Computed values

[DFT (r2SCAN)] HfMoRu (P-3m1): crystal density = 12.67 g/cm3, energy above the lowest-energy combination of other phases = 247 meV/atom, cohesive energy per atom = 6.43 eV/atom, total density of states (TDOS) at EF = 0.34 per eV per atom
[DFT (r2SCAN)] Co6InN3 (Cmmm): crystal density = 4.88 g/cm3, energy above the lowest-energy combination of other phases = 142 meV/atom, cohesive energy per atom = 4.39 eV/atom, total density of states (TDOS) at EF = 0.52 per eV per atom
[DFT (r2SCAN)] Cu2Ru2O5 (P1): crystal density = 6.78 g/cm3, cohesive energy per atom = 4.70 eV/atom, total density of states (TDOS) at EF = 0.224 per eV per atom
[r2SCAN+rVV10] NbRuWTe6 (P2_1): crystal density = 7.82 g/cm3, energy above the lowest-energy combination of other phases = 56 meV/atom, cohesive energy per atom = 4.40 eV/atom, total density of states (TDOS) at EF = 0.14 per eV per atom
[DFT (r2SCAN)] Sc2NbO5 (P-1): crystal density = 4.60 g/cm3, energy above the lowest-energy combination of other phases = 86 meV/atom, cohesive energy per atom = 6.98 eV/atom
[DFT (r2SCAN)] BaTeO2(SO4) (P2_1): crystal density = 4.11 g/cm3, energy above the lowest-energy combination of other phases = 93 meV/atom, cohesive energy per atom = 4.59 eV/atom
[DFT (r2SCAN)] Li2Nb3O3 (R-3m): crystal density = 5.81 g/cm3, cohesive energy per atom = 5.72 eV/atom, total density of states (TDOS) at EF = 0.347 per eV per atom
[r2SCAN+rVV10] Ga3SbSeS2 (Cm): crystal density = 4.70 g/cm3, energy above the lowest-energy combination of other phases = 82 meV/atom, cohesive energy per atom = 3.52 eV/atom
[r2SCAN+rVV10] Sc2MnAlBi (P2_1): crystal density = 5.82 g/cm3, energy above the lowest-energy combination of other phases = 84 meV/atom, cohesive energy per atom = 4.14 eV/atom, total density of states (TDOS) at EF = 0.51 per eV per atom
[DFT (r2SCAN)] Au2GeMoO6 (C2/m): crystal density = 7.03 g/cm3, energy above the lowest-energy combination of other phases = 111 meV/atom, cohesive energy per atom = 4.63 eV/atom
[r2SCAN+rVV10] Sb2SiSe7 (P1): crystal density = 4.76 g/cm3, energy above the lowest-energy combination of other phases = 29 meV/atom, cohesive energy per atom = 3.20 eV/atom
[r2SCAN+U] CrV3O8 (P-1): crystal density = 4.04 g/cm3, energy above the lowest-energy combination of other phases = 4 meV/atom
[DFT (r2SCAN)] CuAlN (I-42d): crystal density = 5.01 g/cm3, energy above the lowest-energy combination of other phases = 919 meV/atom, cohesive energy per atom = 4.26 eV/atom, total density of states (TDOS) at EF = 0.11 per eV per atom
[r2SCAN+U+rVV10] HoCoFeCl7 (C2): crystal density = 3.87 g/cm3, energy above the lowest-energy combination of other phases = 17 meV/atom
[r2SCAN+rVV10] Cd2Ga3P3Se2 (Imm2), no spin: crystal density = 4.96 g/cm3, cohesive energy per atom = 3.33 eV/atom
[r2SCAN+rVV10] TiRu2P3 (C2/m): crystal density = 6.54 g/cm3, energy above the lowest-energy combination of other phases = 190 meV/atom, cohesive energy per atom = 5.55 eV/atom, total density of states (TDOS) at EF = 0.47 per eV per atom
[r2SCAN+U] BaLa2MnO6 (P2_1): crystal density = 6.49 g/cm3, energy above the lowest-energy combination of other phases = 73 meV/atom
[r2SCAN+rVV10] CsCe(BO3)(CN2) (P-1): crystal density = 4.25 g/cm3, energy above the lowest-energy combination of other phases = 109 meV/atom, cohesive energy per atom = 6.10 eV/atom
[r2SCAN+rVV10] Pt3S2 (P-3m1): crystal density = 11.80 g/cm3, energy above the lowest-energy combination of other phases = 295 meV/atom, cohesive energy per atom = 5.02 eV/atom, total density of states (TDOS) at EF = 0.56 per eV per atom
[DFT (r2SCAN)] Y3O4 (P21/c): crystal density = 4.82 g/cm3, energy above the lowest-energy combination of other phases = 50 meV/atom, cohesive energy per atom = 7.03 eV/atom
[DFT (r2SCAN)] chalcopyrite CdSiP2: crystal density = 3.97 g/cm3, energy above the lowest-energy combination of other phases = -114 meV/atom, cohesive energy per atom = 3.42 eV/atom [measured: density 4 g/cm³ (chalcopyrite)]
[DFT (r2SCAN)] Ba2WPN5 (R3m): crystal density = 5.92 g/cm3, energy above the lowest-energy combination of other phases = 162 meV/atom, cohesive energy per atom = 5.23 eV/atom
[DFT-PBEsol] ZrTi2Rh (Cmcm): crystal density = 6.94 g/cm3, energy above the lowest-energy combination of other phases = 131 meV/atom, total density of states (TDOS) at EF = 1.16 per eV per atom
[r2SCAN+rVV10] RhOSe (P2_1/c): crystal density = 7.70 g/cm3, cohesive energy per atom = 4.35 eV/atom, total density of states (TDOS) at EF = 0.091 per eV per atom